{"compound": "D019 Fe₃Ge(101̄1)", "space_group": "P6₃/mmc", "system": "6.0 Å film", "method": "optPBE-vdW", "total magnetic moment per atom [μB per atom]": 1.59}
{"compound": "Hf₂Nb₂In", "space_group": "I4/mmm", "system": "Mg substitutional on In (MgIn), 1 in 5", "method": "r2SCAN meta-GGA", "mean density of states in a window of roughly ±0.4 eV centred on E_F [states/eV per atom]": 0.850}
{"compound": "AgGe₂P₃", "space_group": "Cc", "method": "r2SCAN meta-GGA", "formation enthalpy [eV atom⁻¹]": -0.01}
{"compound": "AgSn₅Sb₄", "space_group": "Fmmm", "system": "In substitutional on Sn (InSn) (next to 1 Ag and 5 Sb), 1 in 15", "method": "DFT-LDA", "remark": "doubtful: it includes the strain energy of another functional's geometry", "substitutional energy [eV]": -0.08}
{"compound": "La₂Ni₂Sn", "space_group": "P4/mbm", "system": "neutral vacant La site (VLa), 30-atom cell", "method": "HSE06 hybrid DFT", "mean density of states in a window of roughly ±0.4 eV centred on E_F [states/eV per atom]": 0.467}
{"compound": "SnSi₅", "space_group": "P3m1", "system": "Al substitutional on Si (AlSi) (site 1 of 10), 1 in 30", "method": "r2SCAN meta-GGA", "substitutional energy [eV]": 0.21}
{"compound": "wolframite-type ScTaO₄", "system": "Ir substitutional on Ta (IrTa), 25% Ir", "method": "HSE06 hybrid DFT", "theoretical largest spacing between adjacent energy levels near the Fermi level [eV]": 2.074, "theoretical energy gap between occupied and unoccupied states [eV]": 1.403, "total magnetic moment per cell [Bohr magnetons]": 2}
{"compound": "Sc₂Ni₆B", "space_group": "Fm3̄m", "system": "Al substitutional on B (AlB), 1 in 4", "method": "r2SCAN meta-GGA", "remark": "doubtful: the average over energy may be far from the value at the Fermi level itself, and can even change the other way", "mean density of states in a window of roughly ±0.4 eV centred on E_F [states/eV per atom]": 0.497}